First-principles data

Sr3CaO4 in #221, F on the O site (next to 6 Sr), 1 of 16 replaced
functional: r2SCAN meta-GGA
a-axis lattice constant: 5.080 Å
⟨dNN⟩ (dopant site, 6-fold coordination): 2.616 Å
atomic volume change ΔΩ/Ω0: -0.086 %

Co3Ni3Cu4 in P3m1, Ir substituting for Co (next to 9 Co and 3 Cu), 16.7% Ir
functional: HSE12s
remark: doubtful: the cells may be in different spin or electronic states, so their differences needn't come from the stated change
density of electronic states g(E) within roughly 0.4 eV on either side of the Fermi level: 0.303 states/eV per atom
spin polarisation of the electronic states near the Fermi level: -23.84 %
net magnetic moment of the simulation cell (spin only): 16.84 μB
highest spin moment of any atom: 2.253 μB

HgSb2, (110)-cut slab, ≈10-Å-thick layer
functional: DFT (PBEsol)
remark: doubtful
density of electronic states g(E) within roughly 0.2 eV on either side of the Fermi level: 0.477 states/eV per atom

MgCdZn4O6 in #6, neutral O vacancy defect (site 5 of 6), simulation box of 24 atoms
functional: HISS
theoretical largest energy gap near the Fermi level: 2.373 eV
theoretical energy gap between occupied and unoccupied states: 2.373 eV

YRh2Zn2 in #127
functional: HSE12
theoretical band gap: 0.00 eV

TiTaGe in #139, (001) surface plane, 7.1 Å thick layer
functional: PBEsol+DMFT
largest long-lived d-shell local moment in the paramagnetic state: 0.293 μB
highest instantaneous on-site magnetic moment of the d electrons: 1.648 μB
effective mass enhancement: 1.219

Ti3TaIn2C2 in P3m1
functional: r2SCAN meta-GGA
a-axis lattice constant: 3.125 Å
c: 14.27 Å
density ρ: 7.957 g/cm³
mean NN distance: 2.351 Å
minimum interatomic distance: 2.117 Å

TiCo2Si in Fm-3m
functional: DFT (PBEsol)
density of electronic states g(E) within roughly 0.4 eV on either side of the Fermi level: 0.577 states/eV per atom
spin polarisation of the electronic states near the Fermi level: -3.70 %
highest spin moment of any atom: 0.963 μB

Co4NiCu in R3, Al substituting for Co (next to 6 Co, 3 Cu and 3 Ni), 1 in 16
functional: r2SCAN+rVV10
remark: doubtful
net magnetic moment of the simulation cell (spin only): 29.36 μB

AgAuAsPO4 in #6
functional: r2SCAN+D3(BJ)
remark: doubtful: the cell and its end members may not have kept one structure
excess enthalpy over a mechanical mixture of Pm AgAuP2O4 and Pm AgAuAs2O4: 15.30 meV/atom

ScRu2Ga2 in #127, (100) surface plane, 7.0 Å thick layer
functional: r2SCAN+SOC
workfunction: 4.49 eV

Si3C in #164, As on the Si site (next to 1 C), As doping level: 4.17%
functional: r2SCAN meta-GGA
density of electronic states g(E) within roughly 0.4 eV on either side of the Fermi level: 0.176 states/eV per atom

ZrTiN in #12
functional: HSEsol
density of electronic states g(E) within roughly 0.2 eV on either side of the Fermi level: 0.529 states/eV per atom

Li8Pb3 in #12, (110) surface plane, 12.1 Å thick layer
functional: optB86b-vdW
density of electronic states g(E) within roughly 0.2 eV on either side of the Fermi level: 0.274 states/eV per atom

SrCaNi4F12 in C2/m
functional: DD-RSH-CAM
highest spin moment of any atom: 1.865 μB
median energy of optical transitions: 24.43 eV

Zr3W3C5 in #8, Hf on the Zr site (site 1 of 2), Hf doping level: 11.1%
functional: DFT (PBEsol)
density of electronic states g(E) within roughly 0.4 eV on either side of the Fermi level: 0.361 states/eV per atom

Fe2Mn in P-3m1
functional: DFT (PBEsol)
bulk modulus B0: 244 GPa

In2Al2P3Sb in #160, Te on the Sb site, 1 of 4 replaced
functional: DFT (PBEsol)
ΔE_sub: -0.07 eV

PtZn3 in #12
functional: HSE06 hybrid DFT
density of electronic states g(E) within roughly 0.4 eV on either side of the Fermi level: 0.240 states/eV per atom

In4AlPAs4 in #119, Sn on the In site (next to 2 As and 2 P), 1 of 12 replaced
functional: r2SCAN meta-GGA
ΔE_sub: 1.42 eV

La2CuSi in #160, (11-20) surface plane, 4.2 Å thick layer
functional: DFT-LDA
density of electronic states g(E) within roughly 0.2 eV on either side of the Fermi level: 0.975 states/eV per atom

CoSb2-type iridium pernitride, Ag on the Ir site, 1 of 16 replaced
functional: r2SCAN+D3(BJ)-ATM
ΔE_sub: 3.28 eV

HfNbCuSi2 in C2/m, W substituting for Nb, 1 in 6
functional: HSE06 hybrid DFT
density of electronic states g(E) within roughly 0.4 eV on either side of the Fermi level: 0.219 states/eV per atom

CsCuSe4 in P212121, neutral Se vacancy (next to 1 Cu and 1 Se), 48-atom cell
functional: HSE06 hybrid DFT
theoretical largest energy gap near the Fermi level: 1.300 eV
theoretical energy gap between occupied and unoccupied states: 1.300 eV